DFT results

Cd3Hg2Se5 [R3m] was studied in HLE17, where its calculated smallest direct gap equals 0.620 eV. Within AM05, K3Ta2NbO9 [Cmmm] is found to have a calculated smallest direct gap of 2.110 eV.